r2SCAN with HSE06 band edges + a polaron self-interaction correction predicts that Ca replacing Ga in beta-gallium oxide [C2/m, no. 12] (on the 4i site with 6 O neighbours at a mean 2.00 Å) (remark: this method missed its lab check on levels) has a zero phonon line (electron capture at charge 0) of 2.96 eV, a relaxation energy (electron capture at charge 0) of 1.08 eV, a mean phonon energy (electron capture at charge 0) of 56 meV, a lower bound on the Huang Rhys factor (electron capture at charge 0) of 19.3, a classical barrier to nonradiative capture (electron capture at charge 0) of 0.81 eV and an emission width at 300 K (electron capture at charge 0) of 0.65 eV. ωB97M-V//ωB97X-D3(BJ) gives the gas-phase dissociation InH(OH2)⁻ (in loosely held pieces) → In(OH2)⁻ (as loosely held pieces) + H (remark: not checked against measurements) a dissociation energy at 0 K of 2.58 eV. HSE06//r2SCAN+rVV10 gives HBr-treated amorphous HfO₂ (bare before treatment, 10.0 HBr/nm² adsorbed) (1.20 nm² cell) (remark: a rebuilt layer, which a real surface needn't reach; one patch of a glass that a learned potential made) a highest occupied level of the slab's upper half (relative to vacuum) of -7.84 eV and a lowest unoccupied level of the slab's upper half (relative to vacuum) of -3.43 eV. r2SCAN gives an In atom (bonded to 5 O; to 6 O without the defect; 2.96 Å from the defect) at an O vacancy holding two H (charge 0; as two H on metals; the missing O was bonded to 3 In and 1 Zn; nearest metals In at 2.0 Å, In at 2.5 Å, Zn at 2.5 Å, In at 2.7 Å and In at 2.8 Å) in amorphous In-Ga-Zn oxide (In:Ga:Zn = 5:1:3) (remark: such values missed their lab check, which had only other elements; a learned potential made the glass; includes a lasting rearrangement of the glass) a quadrupole coupling C_Q of ¹¹⁵In of 311 MHz and a field-gradient asymmetry η of 0.55. ωB97M-V/C-PCM//B3LYP-D4 gives the wet-etch step in which aqueous HF₂⁻ breaks the Si-O bond of the SiO₂ cluster model Si(OH)₃-OSi(OH)₃ (2 further explicit waters, etchant at 1 mol/L, associative path) (remark: this method missed its lab check; the change with temperature is unreliable) a log10 of the Eyring rate per bond in s⁻¹ (80 °C, 1 mol/L of etchant) of 6.0. r2SCAN-D4//ωB97X-D3(BJ) predicts that the gas-phase DEA reaction SiF(NH₂)₃ + e⁻ → Si(NH₂)₃ + F⁻ (remark: not checked against measurements) has a thermochemical threshold energy at 0 K of 3.58 eV. transition-state theory on ωB97M(2)//ωB97M-V with Lindemann falloff predicts that the gas-phase reaction Ru(CH2CHCH2)2(cod) → RuH(CH2CHCH2)(cod) + CH2CCH2 (cod: 1,5-cyclooctadiene) (remark: the same calculation in ωB97M-V missed its lab check on main-group rates; the saddle lies below the separated products; a bond opens before this saddle, over an unknown barrier) has a log10 of an upper bound on the rate constant in s⁻¹ (300 °C, in 100 Pa of N2) of -3.0. r2SCAN gives β-Ga2O3 (C2/m) with W on 8.33% of the Ga sites (3.2×10²¹ cm⁻³) (periodic array of neutral dopants, site beside 6 O, at the undoped r2SCAN lattice, site symmetry m, no spin-orbit coupling) (remark: not checked against measurements; dopant states pin the Fermi level, so the carrier count is an estimate) a mean energy of the majority-spin W d level in the conduction band (above the valence band edge) of 3.34 eV, a bottom of the majority-spin W d level in the conduction band (above the valence band edge) of 2.86 eV, a top of the majority-spin W d level in the conduction band (above the valence band edge) of 3.61 eV, a filling of the majority-spin W d level in the conduction band of 98 % and a share on W of the majority-spin W d level in the conduction band of 78 %.